* In3Se4 in R-3m, S substituting for Se (3-fold site), 1 in 16: HSE06+D3(BJ) density of states N(E) averaged over approximately E<sub>F</sub> ± 0.4 eV 0.144 states/eV per atom
* monoclinic Pt<sub>4</sub>CuSn in C2/m, (100) slab, 8.8 Å thick: r2SCAN+SOC work function Φ 5.08 eV
* monoclinic CaAu<sub>3</sub>Sn<sub>3</sub> in P2<sub>1</sub>/m, (010) slab, 4.7 Å thick: vdW-DF2 (remark: doubtful) density of states N(E) averaged over approximately E<sub>F</sub> ± 0.2 eV 0.379 states/eV per atom
* monoclinic Hf<sub>4</sub>TaSe<sub>10</sub> in C2/m: rVV10 density of states N(E) averaged over approximately E<sub>F</sub> ± 0.4 eV 0.291 states/eV per atom
* Ba2Pd6BSb in C2/m, neutral B interstitial, 30-atom cell, from the pure elements: HSE06 (remark: doubtful: it includes the strain energy of another functional's geometry) ΔE<sub>f</sub> 0.86 eV
* hexagonal Mg<sub>3</sub>La<sub>3</sub>AuIn<sub>2</sub> in P-62m, (10-10) slab, 19.9 Å thick: HSE03 work function Φ 2.93 eV
* monoclinic Mo<sub>2</sub>Pt<sub>4</sub>Ni<sub>3</sub> in C2/m: r2SCAN mean interatomic distance between molybdenum and its 12 nearest neighbouring atoms 2.680 Å
* orthorhombic HfZrCuSi<sub>4</sub> in Cmcm, (001) slab, 7.3 Å thick: HSE06 density of states N(E) averaged over approximately E<sub>F</sub> ± 0.2 eV 0.297 states/eV per atom